Calculated properties

formula, symmetry, theory, result
Pd13Pt2, P-1, r²SCAN, nearest-neighbour Pd–Pd distance 2.75 Å; Pd–Pt nearest-neighbor distance 2.76 Å
Ba2YNpO6, C2/m, r2SCAN+U, Np–O nearest-neighbor distance 2.14 Å; Y–O nearest-neighbor distance 2.25 Å; Ba–O nearest-neighbor distance 2.71 Å
Zr4AgIn3, I4/mmm, r²SCAN, Zr–Ag nearest-neighbor distance 3.08 Å; Zr–In nearest-neighbor distance 3.08 Å
CdIr2Se4, Fd-3m, r²SCAN, Ir–Se nearest-neighbor distance 2.50 Å; Cd–Se nearest-neighbor distance 2.66 Å
Mo(S2O5)(SO4), Cc, r2SCAN+U, S–O nearest-neighbor distance 1.42 Å; Mo–O nearest-neighbor distance 1.96 Å
LaZn2Al3, P6/mmm, r²SCAN, Zn–Al nearest-neighbor distance 2.65 Å; La–Zn nearest-neighbor distance 3.24 Å
ScSi2, Cmcm, r²SCAN, nearest-neighbour Si–Si distance 2.36 Å; Sc–Si nearest-neighbor distance 2.73 Å
LaY6Te8, Fm-3m, r2SCAN+rVV10, Y–Te nearest-neighbor distance 3.07 Å; La–Te nearest-neighbor distance 3.23 Å
GdHICl, P63mc, r2SCAN+rVV10, Gd–H nearest-neighbor distance 2.26 Å; Gd–Cl nearest-neighbor distance 2.82 Å; H–I nearest-neighbor distance 3.10 Å
KNp2S4, P2/m, r2SCAN+rVV10, Np–S nearest-neighbor distance 2.72 Å; K–S nearest-neighbor distance 3.22 Å
GaCrVO6, P42nm, r2SCAN+U, V–O nearest-neighbor distance 1.79 Å; Cr–O nearest-neighbor distance 1.88 Å; Ga–O nearest-neighbor distance 1.94 Å
Cs2NaMoBr6, Fm-3m, r2SCAN+U+rVV10, Mo–Br nearest-neighbor distance 2.62 Å; Na–Br nearest-neighbor distance 2.85 Å; Cs–Br nearest-neighbor distance 3.87 Å
KHAs2O6, P21/c, r²SCAN, H–O nearest-neighbor distance 0.99 Å; As–O nearest-neighbor distance 1.65 Å; K–O nearest-neighbor distance 2.70 Å
Ti5Pt4Au, P4/mmm, r²SCAN, Ti–Pt nearest-neighbor distance 2.77 Å; nearest-neighbour Au–Au distance 2.83 Å
TaIrAl2, P4/mmm, r²SCAN, Ir–Al nearest-neighbor distance 2.57 Å; Ta–Al nearest-neighbor distance 2.86 Å
Mn5Sn7, I4mm, r²SCAN, Mn–Sn nearest-neighbor distance 2.66 Å
BaLu2O4, Cmcm, r²SCAN, Lu–O nearest-neighbor distance 2.16 Å; Ba–O nearest-neighbor distance 2.60 Å
VWCr14, Cmmm, r²SCAN, nearest-neighbour Cr–Cr distance 2.55 Å; V–Cr nearest-neighbor distance 2.57 Å; W–Cr nearest-neighbor distance 2.57 Å
Ag3SiSe4, I-42m, r2SCAN+rVV10, Si–Se nearest-neighbor distance 2.28 Å; Ag–Se nearest-neighbor distance 2.60 Å
CuRhSe2, P21/m, r²SCAN, Cu–Se nearest-neighbor distance 2.28 Å; Rh–Se nearest-neighbor distance 2.46 Å
Cu2MnGa, Fm-3m, r²SCAN, Cu–Ga nearest-neighbor distance 2.56 Å; Cu–Mn nearest-neighbor distance 2.56 Å
CaCdSi2O6, P-1, r²SCAN, Si–O nearest-neighbor distance 1.59 Å; Cd–O nearest-neighbor distance 2.17 Å; Ca–O nearest-neighbor distance 2.30 Å
Na2Zn3(SeO3)4·2H2O, C2/c, r2SCAN+rVV10, H–O nearest-neighbor distance 0.97 Å; Se–O nearest-neighbor distance 1.67 Å; Zn–O nearest-neighbor distance 1.98 Å; Na–O nearest-neighbor distance 2.31 Å
Y5Ir2, C2/c, r²SCAN, Y–Ir nearest-neighbor distance 2.74 Å